Task: estimate the r2SCAN+rVV10 result for Bi2Ti2O7 (space group Ima2).
Answer: magnetic moment per atom 0.00 μ_B/atom

Q: What does r2SCAN+rVV10 give for trigonal NaCu3S2 (space group P-3m1, no. 164)?
A: The magnetic moment per atom is 0.00 μ_B/atom.

Task: estimate the r²SCAN result for orthorhombic Ra2Pd2Au (space group Cmcm, no. 63).
Answer: magnetic moment per atom 0.00 μ_B/atom

Q: What does r²SCAN give for orthorhombic CsCdSbTe3 (space group Cmcm, no. 63)?
A: The magnetic moment per atom is 0.00 μ_B/atom.

Task: estimate the r²SCAN result for Sn4Ge3Si (space group P-43m).
Answer: magnetic moment per atom 0.00 μ_B/atom

Task: estimate the r2SCAN+rVV10 result for monoclinic OsPS (space group P21/c, no. 14).
Answer: magnetic moment per atom 0.00 μ_B/atom

Q: What does r2SCAN+U give for monoclinic Li4MoO5 (space group Cc, no. 9)?
A: The magnetic moment per atom is 0.00 μ_B/atom.

Task: estimate the r2SCAN+U result for tetragonal FeNbO4 (ferric niobate) (space group P-421m, no. 113).
Answer: magnetic moment per atom 0.00 μ_B/atom